DFT results

When YIn$_3$S$_6$ (space group P2$_1$/m, monoclinic) is calculated with HSE06, the calculated bandgap energy is 2.06 eV. When ordered CdSe$_{0.2}$S$_{0.8}$ (space group P2$_1$, monoclinic) is calculated with G0W0 with spin-orbit coupling, the calculated bandgap energy is 2.25 eV.